Simulation summary

When the gas-phase dissociative ionization e⁻ + Si(SiMe3)Cl2 → Si(SiMe3)Cl⁺ + Cl + 2 e⁻ is calculated with r²SCAN-D4//ωB97X-D3(BJ) (remark: not checked against measurements), the minimum energy thermochemically required for the reaction at 0 K is 11.18 eV.

When electron-impact dissociative attachment of NHF2 gas forming NF2 and H⁻ is calculated with ωB97M-V//ωB97X-D3(BJ) (remark: not checked against measurements), the minimum energy thermochemically required for the reaction at 0 K is 2.33 eV.

When the gas-phase dissociative ionization e⁻ + Ni(EtCp)F → Ni(EtCp) + F⁺ + 2 e⁻ is calculated with B2GP-PLYP-D3(BJ)//ωB97X-D3(BJ) (remark: not checked against measurements), the minimum energy thermochemically required for the reaction at 0 K is 22.06 eV.

We ran ωB97M-V//ωB97X-D3(BJ) on the gas-phase dissociative ionization e⁻ + RuCl(NH2) → RuCl + NH2⁺ + 2 e⁻ (remark: not checked against measurements) and found that its minimum energy thermochemically required for the reaction at 0 K is 14.02 eV.

When the reaction HfF2(OH)(g) + e⁻ → HfF2(g) + OH⁻(g) is calculated with ωB97M-V//ωB97X-D3(BJ) (remark: not checked against measurements; the spin-orbit correction may lower a closed shell slightly too much), the minimum energy thermochemically required for the reaction at 0 K is 3.72 eV.

We ran CCSD(T)//ωB97X-D3(BJ) on the CCl⁺ + F + 2e⁻ channel in electron ionization of gaseous CFCl and found that its minimum energy thermochemically required for the reaction at 0 K is 13.70 eV.

We ran ωB97M-V//ωB97X-D3(BJ) on the SnBr3⁺ + F + 2e⁻ channel in electron ionization of gaseous SnFBr3 (remark: not checked against measurements) and found that its minimum energy thermochemically required for the reaction at 0 K is 12.79 eV.

We ran CCSD(T)//ωB97X-D3(BJ) on the gas-phase dissociative ionization e⁻ + SnHBr2 → SnBr2⁺ + H + 2 e⁻ (remark: not checked against measurements) and found that its minimum energy thermochemically required for the reaction at 0 K is 10.60 eV.

When the gas-phase dissociative ionization e⁻ + CoEt(CO)3 → CoEt(CO)2 + CO⁺ + 2 e⁻ is calculated with r²SCAN-D4//ωB97X-D3(BJ) (remark: not checked against measurements), the minimum energy thermochemically required for the reaction at 0 K is 15.25 eV.

We ran PBE0-D3(BJ)//ωB97X-D3(BJ) on the gas-phase ion-pair formation e⁻ + WCl5(OiPr) → WCl5⁻ + OiPr⁺ (rearranged) + e⁻ (remark: not checked against measurements) and found that its minimum energy thermochemically required for the reaction at 0 K is 5.22 eV.

When the gas-phase dissociative electron attachment e⁻ + P(OEt)2 → P(OEt) + OEt⁻ is calculated with CCSD(T)//ωB97X-D3(BJ) (remark: not checked against measurements), the minimum energy thermochemically required for the reaction at 0 K is 1.94 eV.

When the gas-phase dissociative electron attachment e⁻ + MoCpF2 → MoF2⁻ + Cp is calculated with ωB97M-V//ωB97X-D3(BJ) (remark: not checked against measurements; a ground state's spin is unsure), the minimum energy thermochemically required for the reaction at 0 K is 2.28 eV.

When the gas-phase ion-pair formation e⁻ + GaMe2(NEt2) → GaMe(NEt2)⁺ + CH3⁻ + e⁻ is calculated with PBE0-D3(BJ)//ωB97X-D3(BJ) (remark: not checked against measurements), the minimum energy thermochemically required for the reaction at 0 K is 8.90 eV.

We ran B2GP-PLYP-D3(BJ)//ωB97X-D3(BJ) on the gas-phase dissociative ionization e⁻ + BMe3(PH3) → BMe3⁺ + PH3 + 2 e⁻ (remark: not checked against measurements) and found that its minimum energy thermochemically required for the reaction at 0 K is 9.86 eV.

We ran r²SCAN-D4//ωB97X-D3(BJ) on the gas-phase EI fragmentation CH2(SiCl3)2 + e⁻ → [SiCl3CH2]⁺ (rearrangement ion) + SiCl3 + 2e⁻ (parent molecule: bis(trichlorosilyl)methane) (remark: not checked against measurements) and found that its minimum energy thermochemically required for the reaction at 0 K is 12.31 eV.

When the gas-phase dissociative ionization e⁻ + MgMeCl → MgCl + CH3⁺ + 2 e⁻ is calculated with r²SCAN-D4//ωB97X-D3(BJ) (remark: not checked against measurements), the minimum energy thermochemically required for the reaction at 0 K is 12.61 eV.